Computed values

Formula & Symmetry & Case & Theory & Remark & Formation energy E_f [eV] \\
\hline
tetragonal Ru2SrBGe2 & P4/mmm, no. 123 & neutral Sr-site vacancy (VSr), vs. pure elements, 24 atoms/cell & hybrid DFT (HSE06) & doubtful: it includes the strain energy of another functional's geometry & 2.3 \\